Simulation summary

With r2SCAN, we obtain for ordered Hf2.5Ti2.5Ge3 (space group Amm2) a ħω_p of 2.47 eV, an rms band velocity at the Fermi level of 3.04 ×10⁵ m/s, a ρ_0 × λ of 25.7 ×10⁻¹⁶ Ω m², a minimum plasma frequency of 2.23 eV, a largest intraband plasma frequency of 2.91 eV and a ρ × λ (best axis) of 18.4 ×10⁻¹⁶ Ω m².
With r2SCAN, we obtain for Au5 Ca1 Sc4 (space group P4/mmm) a spectral width of the hyperbolic regime of 0.00 eV and an average interband contribution to Im(ε) in the 800–2500 nm range of 24.
With r2SCAN+rVV10, we obtain for Ag1 Cl3 Cs1 (space group I4/mmm) a CIELAB lightness of 47, a CIE 1976 a* coordinate of 12, a b* of 42 and a chroma in the CIE L*a*b* colour space of 44.
Calculations on Al1 Ni4 Si1 (space group C2/m) with r2SCAN yield a g(E_F) of 0.56 per eV per atom.